{"compound": "ordered In0.25Ga0.75Se0.625S0.375", "space_group": "P3m1", "method": "DFT (LDA)", "electron effective mass m* [m_e]": 0.11}